When Zr substituting for Cu at the (211) twin boundary in θ-CuAl2 (most stable site, one solute atom per 0.74 nm²) is calculated with r²SCAN (remark: a lower, rearranged form isn't counted), the r_min(Zr–Al) measured from the solute is 2.73 Å, the r_min(Zr–Cu) measured from the solute is 3.15 Å and the volume of the Voronoi polyhedron around the Zr solute is 18.1 Å^3.